Calculated properties

Task: estimate the r²SCAN with hybrid band edges result for amorphous Y1O0.91N0.39 on GaN (remark: a learned potential made the glass; this method failed a lab check: barrier for electrons).
Answer: conduction-band edge of Y1O0.91N0.39 above that of GaN 0.59 eV

Task: estimate the r²SCAN+rVV10 result for LaP(100) deposited on SiO2(001) [I-42d].
Answer: work of separation (WoS) 0.74 J m-2 and interface dipole Δ -1.32 eV

Q: What does DFT-r2SCAN give for CrGa5Ru6 (Immm)?
A: The mean spins by Hirshfeld partitioning (Cr) is 2.51 μB.

Q: What does DFT-r2SCAN give for Al3Rh2V (P4/mmm)?
A: The convex hull distance ΔE_hull is 53 meV atom⁻¹.

Q: What does r²SCAN+rVV10 give for Zn(0001) bonded to Mo2C(101)?
A: The interfacial cleavage energy is 2.41 J m-2, the Wad (capped at 2γ_metal) is 1.15 J m-2 and the Young's contact angle is 0 °.

Q: What does DFT-r2SCAN give for AuIn3Ir (P2)?
A: The Ir-site Vzz is -8.84 ×10²¹ V/m², the quadrupole asymmetry parameter for iridium is 0.76, the absolute value of the nuclear quadrupole coupling constant of iridium is 174 MHz, the highest pure quadrupole resonance frequency of iridium is 95.2 MHz, the Au-site Vzz is -28.8 ×10²¹ V/m² and the quadrupole asymmetry parameter for gold is 0.44.

Task: estimate the DFT-r2SCAN result for AuI4O12Rb (C2).
Answer: rms atomic displacement of rubidium per Cartesian direction at 0 K 0.053 angstrom, rms atomic displacement of gold per Cartesian direction at 0 K 0.033 angstrom, rms atomic displacement of iodine per Cartesian direction at 0 K 0.038 angstrom and rms atomic displacement of oxygen per Cartesian direction at 0 K 0.067 angstrom

Q: What does DFT-r2SCAN give for Al2IrPdTi2 (P-6m2)?
A: The absolute value of the nuclear quadrupole coupling constant of iridium is 462 MHz and the highest pure quadrupole resonance frequency of iridium is 231 MHz.

Task: estimate the DFT-r2SCAN result for CoFeSi2Y (I-4m2).
Answer: mean Fe spin magnetic moment including the spin polarization it induces 0.65 μ_B and mean Co spin magnetic moment including the spin polarization it induces 0.41 μ_B

Q: What does r²SCAN with HSE06 band edges give for a W substitutional on Nb (W_Nb) in Nb2O14S3 (Pna21) (Wyck. 4a, frac. coords. 0.06 0.12 0)?
A: The ZPL for capture of a valence-band hole (initial charge state 0) is 3.06 eV, the lattice reorganization energy λ (h⁺ capture, initial q = 0) is 1.09 eV, the average phonon energy ⟨ħω⟩ for hole trapping at a defect of charge 0 is 101 meV, the lower bound on the Huang–Rhys factor S for hole capture in charge state 0 is 10.8, the classical NMP hole-capture barrier (initial charge state 0) is 0.89 eV and the peak emission energy Eem for hole capture at charge 0 (if radiative) is 1.97 eV.

Task: estimate the r²SCAN with spin–orbit coupling result for Ti2MnIr2AuGa2 (Pmm2).
Answer: magnetic anisotropy constant K 0.19 MJ/m³ and magnetic anisotropy energy (MAE) 0.14 meV per magnetic atom

Task: estimate the DFT-r2SCAN result for Sc6Rh5Pt (Cmmm).
Answer: Pt-site Vzz 1.77 ×10²¹ V/m² and quadrupole asymmetry parameter for platinum 0.22

Q: What does DFT-r2SCAN give for AgAuTiZr (P4mm)?
A: The Au-site Vzz is -17.1 ×10²¹ V/m² and the quadrupole asymmetry parameter for gold is 0.00.

Q: What does r²SCAN with spin–orbit coupling give for Br5ClTcTl2 (I4mm)?
A: The orbital moment of Tc for c-axis magnetisation is 0.034 μ_B and the mL(Tc) with spins along the a direction is 0.016 μ_B.

Q: What does DFT-HSE06 give for a missing Si atom (v_Si) in wurtz-stannite Cu2MgS4Si?
A: The transition level ε(2−/3−) measured from the VBM is 2.08 eV, the transition level ε(2−/3−) measured down from the CBM is 0.98 eV, the transition level ε(3−/4−) measured from the VBM is 2.44 eV and the transition level ε(3−/4−) measured down from the CBM is 0.63 eV.

Task: estimate the r²SCAN with spin–orbit coupling result for CoMgY (P-62m).
Answer: magnetic anisotropy constant K 0.11 MJ/m³ and magnetic anisotropy energy (MAE) 0.042 meV per magnetic atom

Task: estimate the GW (G₀W₀@r²SCAN) result for Cu2MgSSiTe3 (Cm).
Answer: calculated bandgap 1.9 eV

Task: estimate the GW (G₀W₀@r²SCAN) result for NbVF6 (P-1).
Answer: calculated smallest direct gap 0.97 eV, calculated band-gap energy (incl. SOC) 0.93 eV, VBM splitting between the two spin channels 6.70 eV, VBM quasiparticle weight Z 0.45 and QP renormalization factor Z_CBM 0.44

Task: estimate the DFT-r2SCAN result for VCoNi2 (I-4m2).
Answer: spin-wave stiffness coefficient 964 meV Å² and exchange stiffness parameter 6.2 pJ/m

Task: estimate the r²SCAN+rVV10 with HSE06 band edges result for SrIn2P2(0001) with a rhombohedral GeTe(11-20) overlayer (remark: this method missed its lab check).
Answer: valence-band edge of GeTe above that of SrIn2P2 0.12 eV and conduction-band edge of GeTe above that of SrIn2P2 -0.28 eV

Q: What does r²SCAN+rVV10 give for RuSe4V (P1)?
A: The mean atoms-in-molecules (AIM) charge on Ru is 0.37 e, the mean atoms-in-molecules (AIM) charge on V is 1.39 e and the mean atoms-in-molecules (AIM) charge on Se is -0.44 e.

Task: estimate the r²SCAN with HSE06 band edges result for V on Bi's site in Bi2O2(SeO4) (Ccce) (in equilibrium with the phases into which the crystal would decompose).
Answer: formation energy (EF = Eg/2) 1.64 eV

Q: What does r²SCAN+rVV10 give for CaAgAs(10-10) deposited on GeS(100)?
A: The interface dipole Δ is -0.31 eV.

Task: estimate the G₀W₀@PBE result for CrVO4-type InO4V (at the r2SCAN geometry).
Answer: calculated smallest direct gap 5.08 eV